At the r2SCAN+D3(BJ) level, C14H4S12 (P-1, No. 2) (-1.2% (010) biaxial strain) shows an average electron effective mass of 2.36 m_0.
According to PBEsol+DMFT, Cr13Sn3 (Pm-3m, No. 221) has a max. long-lived d moment (PM state) of 1.579 Bohr magnetons, a largest instantaneous d-shell magnetic moment of 2.608 Bohr magnetons and a ratio of the quasiparticle effective mass to the band mass of 1.845.
According to HSE06 hybrid DFT, Hg2Cd4S3Se3 (P3m1, No. 156) has a calculated smallest direct gap of 0.972 eV and a direction-averaged hole mass mh (harmonic mean) of 0.261 m_0.
At the HSE06 hybrid DFT level, tetragonal BaMoO4 (remark: doubtful) shows an average electron effective mass of 2.16 m_0.
At the DFT (PBEsol) level, PtNi6Au (P4/mmm, No. 123) shows a calculated energy gap of 0.00 eV.
At the DFT-LDA level, NbSn2S4Se2 (P3m1, No. 156) shows a near-Fermi-level density of states (DOS, window half-width ≈ 0.2 eV) of 0.361 states/eV per atom.
At the DFT (PBEsol) level, Rh3Co4Ni (Pm, No. 6) shows an a-axis lattice constant of 5.141 Å, a length of lattice vector b of 2.587 Å, a c-axis lattice parameter of 7.105 Å, a theoretical density of 10.60 g/cm³, an average nearest-neighbor distance ⟨dNN⟩ of 2.461 Å and a conventional-cell β of 90.09 °.
According to PBEsol+D3, CdHgSSe (Ima2) (remark: doubtful: it includes the strain energy of another functional's geometry) has an E − E(Pmm2 ordering) of -0.316 meV per atom.
At the OFR2 level, RuCoAg2Al6 (P3m1, No. 156) (-3.6% (10-10) biaxial strain, out-of-plane dimension fixed) shows a calculated energy gap of 0.00 eV.
According to SevenNet-0+D3(BJ) (machine-learned potential), Ca3Ga2O6 (R-3c, No. 167) has an isotropic shear modulus μ (Hill approximation) of 15.94 GPa, a Hill Young's modulus EH of 44.35 GPa, an elastic tensor component C11 of 107.0 GPa, an elastic tensor component C12 of 96.66 GPa, an elastic tensor component C13 of 26.86 GPa and an elastic tensor component C33 of 111.8 GPa.
According to SevenNet-0 (machine-learned potential), LiTiPb2O6 (R3, No. 146) (+3% [1-100] uniaxial strain, lateral dimensions fixed) has an energy relative to the unstrained structure of 5.617 meV per atom and a tension-positive uniaxial stress of 4.563 GPa.
At the DFT (PBEsol) level, W2CoPtSi2 (R-3m, No. 166) shows a near-Fermi-level density of states (DOS, window half-width ≈ 0.2 eV) of 0.792 states/eV per atom.
At the HSE06 hybrid DFT level, InB7P6As2 (P3m1) shows a calculated energy gap of 0.00 eV.
At the DFT (PBEsol) level, Ba2AgAu4Sb3 (P-4m2, No. 115) shows a heat of formation of -0.59 eV per atom.
At the r2SCAN meta-GGA level, ordered Sn0.5Ge0.5Pb2 (P-3m1, No. 164) (pressure: 3 GPa) shows an a-axis lattice constant of 4.551 Å, a c-axis lattice parameter of 23.21 Å, a theoretical density of 8.137 g/cm³, an average nearest-neighbor distance ⟨dNN⟩ of 2.795 Å, a d_min(Pb–first shell) of 2.698 Å and a maximum first-shell Pb–neighbour separation r_max of 2.903 Å.
At the HSE06 hybrid DFT level, Cu2Ge (P-62m, No. 189) (remark: doubtful: it includes the strain energy of another functional's geometry) shows a heat of formation of 0.15 eV per atom.
According to DFT (PBEsol), Mn2Ti3GaS8 (R-3m) (remark: not the ground state) has a net spin moment of 0.60 μ_B/atom.
At the DFT (PBEsol) level, ordered Ga0.625Al0.375As (R3m, No. 160) (R3m site ordering, fraction of unlike pairs = 12%) shows a calculated energy gap of 0.74 eV.
According to HSE06 hybrid DFT, La5OsSe4 (I4/m) has a calculated energy gap of 0.00 eV.
At the HSE06 hybrid DFT level, ordered Sn0.5Ge2.5Pb (Pmm2, No. 25) (uniaxial strain ∥ [001]: -1.5%) shows a calculated energy gap of 0.00 eV.
According to SOGGA, PtPd2NiGe4 (Pm) (+1.5% uniaxial strain along [001]) has a near-Fermi-level density of states (DOS, window half-width ≈ 0.2 eV) of 0.293 states/eV per atom, an energy relative to the unstrained structure of 1.199 meV per atom and a tension-positive uniaxial stress of 1.815 GPa.
According to HSE06 hybrid DFT, LiNi4Sb2 (R-3m, No. 166) has a calculated energy gap of 0.00 eV.
According to SevenNet-l3i5 (machine-learned potential), LuBiO2 (R-3m, No. 166) (uniaxial strain ∥ [0001]: -0.75%) has an energy relative to the unstrained structure of 0.757 meV per atom and a tension-positive uniaxial stress of -1.857 GPa.
According to HSE06 hybrid DFT, Hf2Nb3MoN6 (Amm2, No. 38) has a heat of formation of -1.20 eV per atom.
At the HSE06+D3 level, C6H5FN2O2 (P21/c, No. 14) (remark: doubtful) shows a direction-averaged hole mass mh (harmonic mean) of 2.121 m_0.
According to r2SCAN meta-GGA, ZrCrSb (Pnma, No. 62) (uniaxial strain ∥ [010]: +1.6%) has a net spin moment of 0.00 μ_B/atom.
According to DFT-LDA, Nb2Co4Pt3 (P-3m1, No. 164) (remark: doubtful: the cell is unstable against strain in DFT) has an elastic tensor component C11 of 356.3 GPa, an elastic tensor component C12 of 268.7 GPa, an elastic tensor component C13 of 150.7 GPa, an elastic tensor component C33 of 451.9 GPa and an elastic tensor component C44 of 20.41 GPa.
At the optB88-vdW level, ordered Cs1.5Rb0.5S (P-4m2, No. 115) shows a calculated smallest direct gap of 1.783 eV.
At the r2SCAN meta-GGA level, V2TiZr2N5 (R3m) (+1.5% uniaxial strain along [0001], other dimensions held) shows an average nearest-neighbor distance ⟨dNN⟩ of 2.154 Å, a d_min(V–first shell) of 2.123 Å and a maximum first-shell V–neighbour separation r_max of 2.139 Å.
At the DFT (PBEsol) level, La2YIn3S6 (C2/m) (+2.25% biaxial strain in the (010) plane) shows a calculated energy gap of 1.26 eV.
According to mBJ, HfGeN2O (Cc) (-1% biaxial strain in the (001) plane) has a direction-averaged hole mass mh (harmonic mean) of 3.528 m_0.
At the HSE06 hybrid DFT level, VW3C2N2 (P3m1, No. 156) shows a calculated energy gap of 0.00 eV.